{"formula": "clean Ru(0001) surface versus an a-HfO2 surface with 6.7 OH groups per nm²", "case": "initial uptake of HfCl4 after the inhibitor N,N-dimethylaniline (100 Pa; a full layer wherever it stays), precursor at 10 Pa", "xc": "transition-state theory on optB88-vdW//r²SCAN+rVV10 (no better than guessing on published processes)", "remark": "r2SCAN+rVV10 missed its lab check on sticking probabilities; first steps on ideal surfaces, not a film's selectivity; one patch of a glass that a learned potential made; the limits are for a further step that takes 1 s or no time; this approach missed its lab check on selectivity; uptake on HfO2 may be too high; uptake on Ru(0001) is rough", "lower bound on log10(r_uptake on Ru(0001) / r_uptake on HfO2) at 150 °C": -17.3, "lower bound on log10(r_uptake on Ru(0001) / r_uptake on HfO2) at 250 °C": -17.3, "lower bound on log10(r_uptake on Ru(0001) / r_uptake on HfO2) at 350 °C": -17.2, "upper limit of log10 of the uptake rate on Ru(0001) over that on HfO2 at 150 °C": -12.7, "upper limit of log10 of the uptake rate on Ru(0001) over that on HfO2 at 250 °C": -11.0, "upper limit of log10 of the uptake rate on Ru(0001) over that on HfO2 at 350 °C": -9.8}